DFT results

Formula	Space group	Case	Method	Remark	Result
MgSiAsP	Cc	Nb_{Si} center, at the defect's most favorable μ limit	r2SCAN with HSE06 band edges	-	E_form at the VBM (q = +1) 1.58 eV; E_form at the VBM (q = 0) 2.45 eV; E_form at the VBM (q = -1) 4.21 eV; E_form at the VBM (q = -2) 6.98 eV
CuGePS	R3m	P on S's site, in the growth that favours it most	r2SCAN with HSE06 band edges	-	E_form at the VBM (q = 0) 1.03 eV; E_form at the VBM (q = -1) 1.16 eV
C14H8Cu2N6O	C2/c	C vacancy, site 8f at 0.05 0.29 0.44, in equilibrium with the phases into which the crystal would decompose	r2SCAN+rVV10 with HSE06 band edges	further charges may be stable	E_form at the VBM (q = 0) 2.44 eV; E_form at the VBM (q = -1) 2.96 eV; E_form at the VBM (q = -2) 5.73 eV
Ba2YAlSe5	P-1	F_{Se} center, most favourable growth environment for this defect, position 2i, (x, y, z) = (0.01, 0.76, 0.51)	r2SCAN+rVV10 with HSE06 band edges	-	E_form at the VBM (q = +1) -1.12 eV; E_form at the VBM (q = 0) 1.36 eV; E_form at the VBM (q = -1) 4.49 eV